dried amorphous SiO2, with strained, exposed Si and 1.4 free OH per nm², reaction O-H* + SnCl4 → O-SnCl3* + HCl, 1.45 nm² cell, gas at 10 Pa; transition-state theory on r2SCAN+rVV10 (remark: this method missed its lab check on sticking probabilities; one patch of a glass that a learned potential made; the slab has a lower form; with estimated vibrations); log10 of the net rate per site in s⁻¹, ignoring competing reactions (150 °C): -2.3; log10 of the net rate per site in s⁻¹, ignoring competing reactions (250 °C): -1.9; log10 of the net rate per site in s⁻¹, ignoring competing reactions (350 °C): -1.5; log10 of the net rate per site in s⁻¹, ignoring competing reactions (450 °C): -1.2